Nb (110) bonded to HfO2 (100) (polar orthorhombic hafnia structure) was studied in r2SCAN+rVV10, where its spacing equals 1.43 Å.
Within r2SCAN+rVV10, W (110) bonded to InTaO4 (010) (wolframite type) is found to have a spacing of 1.89 Å.
Ag(111) on NaTaO3(120) (orthorhombic perovskite structure) was studied in r2SCAN+rVV10, where its spacing equals 2.13 Å.
Within r2SCAN+rVV10, NiAl (110) bonded to Hf-terminated SrHfO3 (010) (orthorhombic perovskite type) is found to have a spacing of 2.21 Å.
Ni (001) bonded to HfO2 (110) (polar orthorhombic hafnia structure) was studied in r2SCAN+rVV10, where its spacing equals 1.99 Å.
Au (001) bonded to SrHfO3 (001) (orthorhombic perovskite type) was studied in r2SCAN+rVV10, where its spacing equals 2.24 Å.
Within r2SCAN+rVV10, Pd (001) bonded to Ta3N5 (110) (pseudobrookite type) is found to have a spacing of 1.67 Å.
Ir (111) bonded to YAlO3 (010) (orthorhombic perovskite type) was studied in r2SCAN+rVV10, where its spacing equals 2.06 Å.
Ag(001) on Pb-ended PbTiO3(100) (tetragonal perovskite structure) was studied in r2SCAN+rVV10, where its spacing equals 2.70 Å.
Within r2SCAN+rVV10, Pb (111) bonded to Ti-terminated CaTiO3 (010) (orthorhombic perovskite type) is found to have a spacing of 2.69 Å.
Within r2SCAN+rVV10, Pd (001) bonded to HfO2 (001) (baddeleyite structure) is found to have a spacing of 1.60 Å.
Pd (111) bonded to Zr-terminated SrZrO3 (101) (orthorhombic perovskite type) was studied in r2SCAN+rVV10, where its spacing equals 2.14 Å.
Within r2SCAN+rVV10, Ba (110) bonded to CaF2 (111) (fluorite type) is found to have a spacing of 2.70 Å.
Within r2SCAN+rVV10, Sb (0001) bonded to ZnF2 (100) (rutile type) is found to have a spacing of 2.64 Å.
Within r2SCAN+rVV10, Pt(111) on HfSi2(101) (C49 structure) is found to have a spacing of 0.46 Å.
Zn (0001) bonded to Si-terminated La2SiO5 (010) (X1 oxyorthosilicate type) was studied in r2SCAN+rVV10, where its spacing equals 2.29 Å.
Within r2SCAN+rVV10, Pt (111) bonded to HfSi (210) (FeB type) is found to have a spacing of 1.62 Å.
Co(0001) on BiOCl(001) (matlockite structure) was studied in r2SCAN+rVV10, where its spacing equals 2.49 Å.
Within r2SCAN+rVV10, Rh (001) bonded to La2SiO5 (−101) (X1 oxyorthosilicate type) is found to have a spacing of 1.61 Å.
Within r2SCAN+rVV10, Ru (0001) bonded to YAlO3 (100) (orthorhombic perovskite type) is found to have a spacing of 2.07 Å.
Ni (111) bonded to BaO (001) (rock salt type) was studied in r2SCAN+rVV10, where its spacing equals 2.48 Å.
Ru (0001) bonded to TiO2-terminated SrTiO3 (001) (cubic perovskite type) was studied in r2SCAN+rVV10, where its spacing equals 2.04 Å.
Ag(111) on ZrO2-ended BaZrO3(001) (cubic perovskite structure) was studied in r2SCAN+rVV10, where its spacing equals 2.64 Å.
Within r2SCAN+rVV10, Re (0001) bonded to YTaO4 (−111) (M′-fergusonite type) is found to have a spacing of 1.69 Å.